Computed values

crystal  symmetry  case  functional  remark  result  experiment
Li3Fe2F7  C2/c  -  r2SCAN+U  -  formation energy -2.81 eV/atom  -
YWN2  P-1  (010) face  r²SCAN  -  work function 3.32 eV  -
ordered HgSe0.5S0.5  P3m1  -  r2SCAN+rVV10  -  magnetic moment 0.00 μB/atom  -
Ca2Pt7InAs3  I-4m2  (116) face  RPBE  -  adsorption energy of whole O2 in RPBE -1.04 eV  -
LiNb8Rh23  P4/mmm  -  r²SCAN  -  magnetic moment 0.00 μB/atom  -
BiCdO2Br  I4mm  -  HSE06  -  theoretical least direct gap 2.91 eV  -
Sc5Se7  P-1  -  r2SCAN+rVV10, at 300 K with vibrations  -  volume at 300 K with vibrations by r2SCAN 23.32 Å³ per atom  -
Lu2Ir3B6  Cmmm  (041) face  r²SCAN  -  work function 3.79 eV  -
Ag2BeSiSe4  Pc  -  r²SCAN  -  density 5.26 g/cm³; energy above competing phases 20 meV/atom; cohesive energy 3.52 eV/atom  -
Sb2Te2S  R-3m  -  HSE06  -  theoretical band gap 0.50 eV  -
huntite-type TbAl3(BO3)4  -  -  r²SCAN  -  density 4.38 g/cm³; energy above competing phases -12 meV/atom  -
MnNi9Ga2  P4/mmm  -  r²SCAN  -  formation energy -0.25 eV/atom  -
BaMg5Sb4  P-3m1  neutral vacant magnesium site  r2SCAN+rVV10  -  change of the net moment by a vacancy 0.00 μB  -
Zn4Fe4Rh3RuO16  C2/m  -  HSE06  -  theoretical band gap 1.37 eV  -
Fe3Al2Si3  P-1  interstitial sodium atom  r²SCAN  with one Al atom pushed out of its site  voltage for one added Na atom -4.73 V; volume that one added Na atom takes up 21.1 Å³  -
Cs2Zn3S4  Ibam  -  r²SCAN  -  density 4.23 g/cm³; energy above competing phases -35 meV/atom; cohesive energy 3.13 eV/atom  density 4.22 g/cm³ (Cs2Mn3S4 type, directly measured density)